triclinic NaMg2Si3O8(OH) [P-1, No. 2], (11-1) face | r2SCAN meta-GGA | surface energy 1.01 J/m2